Computed values

| crystal | symmetry | functional | theoretical Eg [eV] |
|---|---|---|---|
| ScTiTaO6 | P-31c | LDA+U | 3.08 |